Calculated properties

1. SrIr2P2 in P3_2, Ru on the Ir site (site 1 of 2), 1 in 18: DFT (PBEsol) substitution energy E_sub 0.27 eV